DFT results

Crystal; Theory; Fermi level at 300 K [eV]; Acceptor level [eV]
GaN doped to 10^16.6 cm⁻³ with magnesium and grown at 1400 °C with the anion chemical potential a fraction 1 of the way from the anion-poor to the anion-rich limit; r2SCAN; 0.226; 0.218